Calculations on LiVO$_{5}$Te in No. 19 with HSE06 yield a calculated minimum direct energy gap of 4.07 eV, a calculated band gap with SOC of 4.00 eV and a calculated direct band gap with SOC of 4.04 eV.
With r2SCAN, we obtain for CuHfGe in No. 62 a Bader volume averaged over Hf sites of 14.5 Å3, a Bader volume averaged over Cu sites of 13.7 Å3 and a Bader volume averaged over Ge sites of 18.9 Å3.
Calculations on Sn$_{4}$Zn$_{3}$CaO$_{12}$ in No. 204 with r2SCAN yield a ∂E$_{g}$/∂p of 38.6 meV/GPa, a calculated V(dE_g/dV) of -7.52 eV, a calculated dE_g^dir/d ln V of -7.49 eV and a bulk modulus under hydrostatic loading of 195 GPa.
Calculations on Rb2BiNpS4 in P2/m with r²SCAN+rVV10 yield a Np-site μ$_{spin}$ magnitude (incl. SOC) of 3.51 Bohr magnetons.
Calculations on RhLaTe in No. 156 with r2SCAN yield a CIE L* of 71, a CIELAB a* of 4, a b* of 5 and a CIELAB chroma C* of 7.
Calculations on RuSb in No. 62 with r2SCAN yield a ρλ figure of merit along the worst transport axis of 16.0 ×10⁻¹⁶ Ω m².
With r2SCAN, we obtain for SnSc$_{3}$ in No. 221 a log-log slope of magnetic moment versus volume of 0.30 and a bulk modulus under hydrostatic loading of 69.7 GPa.
With r2SCAN, we obtain for Nb$_{2}$S$_{3}$ in No. 11 a number of 4d electrons per niobium atom in filled states of 4.1, an occupied Nb 4d band center relative to the Fermi level of -3.22 eV, a number of 3p electrons per sulfur atom in filled states of 4.4 and an occupied S 3p band center relative to the Fermi level of -4.23 eV.
With r2SCAN, we obtain for La2Co2Cu in Immm an average Bader charge of La of 1.13 e, an average Bader charge of Co of -0.77 e and an average Bader charge of Cu of -0.72 e.
Calculations on RhCaSr$_{3}$ in No. 20 with r²SCAN+rVV10 yield a compression modulus of 18 GPa.
Calculations on uklonskovite (NaMg(SO$_{4}$)F·2H$_{2}$O) with r²SCAN shifted to the HSE06 gap yield a zero-frequency electronic refractive index of 1.50, a high-frequency dielectric constant of 2.26, a n(589 nm) of 1.51, a long-wavelength refractive-index anisotropy of 0.008, a Δn(589 nm) of 0.008 and a reciprocal dispersive power of 91. Experimentally, it has a refractive index of 1.476 (uklonskovite, at 589 nm, least principal value).
With r2SCAN, we obtain for Sc$_{3}$AgRb$_{2}$F$_{12}$ in No. 166 a m$_{e}$* of 0.75 mₑ.